Computed values

lithium hexachlorohafnate (Li$_{2}$HfCl$_{6}$) (P$\bar{3}$1m) by r2SCAN+rVV10 -> energy of formation -2.15 eV/atom
La$_{4}$In (I4/m) by r2SCAN+rVV10 -> net moment 0.00 μB/atom
orthorhombic caesium lead chloride (Pnma) by r2SCAN+rVV10 -> density 4.29 g/cm³, energy above competing phases 10 meV/atom, cohesive energy 3.39 eV/atom; vs experiment: density 4.24 g/cm³ (orthorhombic, 298 K)
TlGaF$_{6}$ (Pmmm) by r2SCAN, averaged at 300 K -> mean hole mass 5.21 mₑ